Simulation summary

r2SCAN run on Bi4V2O11 (Cm) finished: elastic tensor component C46 = -10.1 GPa